HISS + transition-state theory with a kT/h prefactor gives an O vacancy near the interface of SiO2 on a Si0.75Ge0.25(001) layer strained to the Si lattice (2.0 Å into the amorphous SiO2 from interface 1, total charge 0, reaction: Si-Si + H2 → Si-H + H-Si) (remark: one path at one site in one model; may include a change elsewhere in the stack; not checked against measurements) a log10(k_reverse [s⁻¹]) at 125 °C, incl. ZPE of -20.9 and a log10(k_reverse [s⁻¹]) at 400 °C, incl. ZPE of -6.9.
RPBE + transition-state theory with a kT/h prefactor gives a Si dangling bond (backed by three Si, a centre of the Pb family) near the interface of SiO2 on Si(110) (0.7 Å into the Si from interface 2, total charge 0, reaction: Si• + HF → Si-F + H) (remark: one path at one site in one model; the released atom ends up bonded, not free; an end point may not be fully relaxed; more than one step, with one saddle converged; not checked against measurements) a log10(k_reverse [s⁻¹]) at 125 °C, incl. ZPE of 2.5 and a log10(k_reverse [s⁻¹]) at 400 °C, incl. ZPE of 7.0.
HISS + transition-state theory with a kT/h prefactor gives near-interface regular oxygen atom, a-SiO2 on a-InGaZnO4 (4.2 Å into the amorphous InGaZnO4 from interface 1, total charge +1, reaction: O-H → H on another O, sought towards the channel's middle) (remark: one path at one site in one model; not checked against measurements) a log10(k_reverse [s⁻¹]) at 125 °C, incl. ZPE of 8.9 and a log10(k_reverse [s⁻¹]) at 400 °C, incl. ZPE of 10.8.
r2SCAN + transition-state theory with a kT/h prefactor predicts that a Si dangling bond backed by two C and one N near the nitrided SiO2/4H-SiC(11-20) interface (0.6 Å into the 4H-SiC from interface 2, total charge +1, reaction: Si-H + H on an anion → bare Si + H2) (remark: one path at one site in one model; the same calculation in HSE06 missed its lab check) has a log10(k_reverse [s⁻¹]) at 125 °C, incl. ZPE of 9.3 and a log10(k_reverse [s⁻¹]) at 400 °C, incl. ZPE of 11.0.
HSE06 + transition-state theory with a kT/h prefactor gives a regular O atom near the interface of amorphous Al2O3 on amorphous InGaZnO4 (6.6 Å into the amorphous InGaZnO4 from interface 2, total charge +1, reaction: O-H → H on another O, sought towards the channel's middle) (remark: one path at one site in one model; may include a change elsewhere in the stack; the products have a lower arrangement; not checked against measurements) a log10(k_reverse [s⁻¹]) at 125 °C, incl. ZPE of 5.6 and a log10(k_reverse [s⁻¹]) at 400 °C, incl. ZPE of 8.8.
HISS + transition-state theory with a kT/h prefactor predicts that a Si dangling bond (backed by three Si) near the interface of HfO2/SiO2 on Si(001) (0.4 Å into the Si from interface 1, the upper (001) face of Si against SiO2, total charge 0, reaction: Si-H → bare Si + H in a nearby bond) (remark: one path at one site in one model; the products have a lower arrangement; the same calculation in HSE06 missed its lab check) has a log10(k_reverse [s⁻¹]) at 125 °C, incl. ZPE of 3.5 and a log10(k_reverse [s⁻¹]) at 400 °C, incl. ZPE of 7.6.
HSE06 + transition-state theory with a kT/h prefactor gives a-HfO2/a-SiO2 interface with a nearby oxygen vacancy (5.5 Å into the amorphous HfO2 from interface 1, total charge +2, reaction: H in the O vacancy + H on a nearby anion → the vacancy + H2) (remark: one path at one site in one model; the products have a lower arrangement; not checked against measurements) a log10(k_reverse [s⁻¹]) at 125 °C, incl. ZPE of 9.1 and a log10(k_reverse [s⁻¹]) at 400 °C, incl. ZPE of 10.9.
r2SCAN + transition-state theory with a kT/h prefactor predicts that a Ga dangling bond (backed by two As and one O) near the interface of Al2O3 on cation-terminated In0.5Ga0.5As(001) (0.5 Å into the In0.5Ga0.5As from interface 2, the lower cation-terminated (001) face of In0.5Ga0.5As against Al2O3, total charge +1, reaction: Ga-H → bare Ga + H in a nearby bond) (remark: one path at one site in one model; the bonds that change differ from those named; the products have a lower arrangement; not checked against measurements) has a log10(k_reverse [s⁻¹]) at 125 °C, incl. ZPE of 10.1 and a log10(k_reverse [s⁻¹]) at 400 °C, incl. ZPE of 11.5.
HISS + transition-state theory with a kT/h prefactor predicts that a-Al2O3/a-InGaZn4O7 interface with a nearby oxygen vacancy (1.3 Å into the amorphous Al2O3 from interface 2, total charge +1, reaction: H in the O vacancy → the vacancy + H on a nearby anion) (remark: one path at one site in one model; the products have a lower arrangement; not checked against measurements) has a log10(k_reverse [s⁻¹]) at 125 °C, incl. ZPE of 10.5 and a log10(k_reverse [s⁻¹]) at 400 °C, incl. ZPE of 11.7.
HSE06 + transition-state theory with a kT/h prefactor predicts that the oxygen vacancy near the interface between a HfO2/SiO2 stack and Si0.75Ge0.25(001) strained to the silicon lattice (0.7 Å into the amorphous SiO2 from interface 1, the upper (001) face of Si0.75Ge0.25 against SiO2, total charge +1, reaction: among the atoms of Si-H-Si, a step that breaks Si-H and forms Si-Si and O-H) (remark: one path at one site in one model; a more direct path may be much lower; the products have a lower arrangement; not checked against measurements) has a log10(k_reverse [s⁻¹]) at 125 °C, incl. ZPE of -2.8 and a log10(k_reverse [s⁻¹]) at 400 °C, incl. ZPE of 3.8.
RPBE + transition-state theory with a kT/h prefactor predicts that a •N≡Al2Ga center near the SiO2 interface with polar Al0.25Ga0.75N surfaces (0.8 Å into the Al0.25Ga0.75N from interface 2, the N face, (000-1), of Al0.25Ga0.75N against SiO2, total charge 0, reaction: N• + H2 → N-H + H) (remark: one path at one site in one model; not checked against measurements) has a log10(k_reverse [s⁻¹]) at 125 °C, incl. ZPE of 8.4 and a log10(k_reverse [s⁻¹]) at 400 °C, incl. ZPE of 10.5.
HSE06 + transition-state theory with a kT/h prefactor predicts that a dangling bond on an N atom bonded to two Si, near the Si3N4–Si(001) interface (1.6 Å into the amorphous Si3N4 from interface 1, total charge +1, reaction: N-H + H in a bond of the channel → bare N + H2) (remark: one path at one site in one model; the atom ends bonded to another, not bare; not checked against measurements) has a log10(k_reverse [s⁻¹]) at 125 °C, incl. ZPE of -2.6 and a log10(k_reverse [s⁻¹]) at 400 °C, incl. ZPE of 4.0.
r2SCAN + transition-state theory with a kT/h prefactor predicts that near-interface regular oxygen atom, a-HfO2 on a-InGaZnO4 (3.1 Å into the amorphous HfO2 from interface 1, total charge +1, reaction: O-H → H on another O, sought towards the channel's middle) (remark: one path at one site in one model; not checked against measurements) has a log10(k_reverse [s⁻¹]) at 125 °C, incl. ZPE of 7.1 and a log10(k_reverse [s⁻¹]) at 400 °C, incl. ZPE of 9.7.
HSE06 + transition-state theory with a kT/h prefactor gives Ge dangling bond with two Ge and one O back bonds near the Ge(001)/Al2O3 interface (0.3 Å into the Ge from interface 2, the lower (001) face of Ge against Al2O3, total charge 0, reaction: Ge• + HF → Ge-F + H) (remark: one path at one site in one model; the released atom ends up bonded, not free; not checked against measurements) a log10(k_reverse [s⁻¹]) at 125 °C, incl. ZPE of 10.7 and a log10(k_reverse [s⁻¹]) at 400 °C, incl. ZPE of 11.8.
r2SCAN + transition-state theory with a kT/h prefactor predicts that an unsaturated bond on a Ga atom bonded to three N atoms, close to the interface of Al2O3 on Al0.25Ga0.75N(0001) (0.9 Å into the Al0.25Ga0.75N from interface 1, the Ga face, (0001), of Al0.25Ga0.75N against Al2O3, total charge 0, reaction: Ga• + H2O → Ga-OH + H) (remark: one path at one site in one model; the released atom ends up bonded, not free; not checked against measurements) has a log10(k_reverse [s⁻¹]) at 125 °C, incl. ZPE of 6.5 and a log10(k_reverse [s⁻¹]) at 400 °C, incl. ZPE of 9.3.
HSE06 + transition-state theory with a kT/h prefactor gives an interface-adjacent O vacancy for o-Hf0.5Zr0.5O2(100) on a-SiO2 (1.8 Å into the amorphous SiO2 from interface 1, total charge 0, reaction: Si-Si + H2 → Si-H + H-Si) (remark: one path at one site in one model; may include a change elsewhere in the stack; the products have a lower arrangement; not checked against measurements) a log10(k_reverse [s⁻¹]) at 125 °C, incl. ZPE of -12.1 and a log10(k_reverse [s⁻¹]) at 400 °C, incl. ZPE of -1.6.
RPBE + transition-state theory with a kT/h prefactor gives an O vacancy near the interface of amorphous HfO2 on amorphous In2O3 (2.0 Å into the amorphous HfO2 from interface 1, total charge 0, reaction: the O vacancy + H2 → 2 H on its cations) (remark: one path at one site in one model; the H2 is bound to the site; a lower spin state wasn't relaxed; not checked against measurements) a log10(k_reverse [s⁻¹]) at 125 °C, incl. ZPE of 1.3 and a log10(k_reverse [s⁻¹]) at 400 °C, incl. ZPE of 6.3.
RPBE + transition-state theory with a kT/h prefactor gives a-HfO2/a-In3GaZn2O8 interface with a nearby oxygen vacancy (0.0 Å into the amorphous HfO2 from interface 2, total charge 0, reaction: the O vacancy + H2 → 2 H on its cations) (remark: one path at one site in one model; may include a change elsewhere in the stack; an end point may not be fully relaxed; not checked against measurements) a log10(k_reverse [s⁻¹]) at 125 °C, incl. ZPE of 8.7 and a log10(k_reverse [s⁻¹]) at 400 °C, incl. ZPE of 10.7.
r2SCAN + transition-state theory with a kT/h prefactor gives a dangling bond on an N atom bonded to two Si, near the Si2N2O–Si(001) interface (0.9 Å into the amorphous Si2N2O from interface 1, total charge +1, reaction: among the atoms of N-H + H on an anion, a step that breaks Si-H, Si-Si, Si-H and N-H and forms Si-Si, Si-N and H-H) (remark: one path at one site in one model; a more direct path may be much lower; an end point may not be fully relaxed; more than one step, with one saddle converged; not checked against measurements) a log10(k_reverse [s⁻¹]) at 125 °C, incl. ZPE of 2.6 and a log10(k_reverse [s⁻¹]) at 400 °C, incl. ZPE of 7.1.
RPBE + transition-state theory with a kT/h prefactor predicts that a regular Hf-O bond near the interface of amorphous HfO2 on amorphous InGa3Zn2O8 (3.0 Å into the amorphous HfO2 from interface 1, total charge 0, reaction: Hf-O + H2O → Hf-OH + H-O) (remark: one path at one site in one model; a route with other bond changes is lower; may include a change elsewhere in the stack; the products have a lower arrangement; not checked against measurements) has a log10(k_reverse [s⁻¹]) at 125 °C, incl. ZPE of 0.9 and a log10(k_reverse [s⁻¹]) at 400 °C, incl. ZPE of 6.0.
HSE06 + transition-state theory with a kT/h prefactor predicts that a near-interface Ge dangling bond with three Ge back-bonds at SiO2/Ge(001) (0.7 Å into the Ge from interface 1, total charge +1, reaction: Ge-H + H on an anion → bare Ge + H2) (remark: one path at one site in one model; not checked against measurements) has a log10(k_reverse [s⁻¹]) at 125 °C, incl. ZPE of 9.1 and a log10(k_reverse [s⁻¹]) at 400 °C, incl. ZPE of 10.9.
r2SCAN + transition-state theory with a kT/h prefactor predicts that oxygen vacancy near the interface of silicon (001) with Si4O5N2 (4.7 Å into the amorphous Si4O5N2 from interface 1, total charge +1, reaction: among the atoms of Si-H-Si, a step that breaks Si-H and forms N-H) (remark: one path at one site in one model; a more direct path may be much lower; the products have a lower arrangement; not checked against measurements) has a log10(k_reverse [s⁻¹]) at 125 °C, incl. ZPE of 2.3 and a log10(k_reverse [s⁻¹]) at 400 °C, incl. ZPE of 6.9.
r2SCAN + transition-state theory with a kT/h prefactor predicts that a Si DB backed by three N atoms near the interface of Si3N4 with the polar faces of GaN (5.1 Å into the amorphous Si3N4 from interface 2, the N face, (000-1), of GaN against Si3N4, total charge 0, reaction: Si• + HF → Si-F + H) (remark: one path at one site in one model; a higher saddle may be missing; more than one step, with one saddle converged; not checked against measurements) has a log10(k_reverse [s⁻¹]) at 125 °C, incl. ZPE of 6.4 and a log10(k_reverse [s⁻¹]) at 400 °C, incl. ZPE of 9.3.
r2SCAN + transition-state theory with a kT/h prefactor predicts that an N dangling bond (backed by two Si and one Ga) near the interface of Si3N4 on the polar faces of Al0.25Ga0.75N (1.1 Å into the amorphous Si3N4 from interface 1, the metal face, (0001), of Al0.25Ga0.75N against Si3N4, total charge 0, reaction: N-H + H′2 → N-H′ + HH′) (remark: one path at one site in one model; an end point may not be fully relaxed; more than one step, with one saddle converged; not checked against measurements) has a log10(k_reverse [s⁻¹]) at 125 °C, incl. ZPE of -9.3 and a log10(k_reverse [s⁻¹]) at 400 °C, incl. ZPE of 0.0.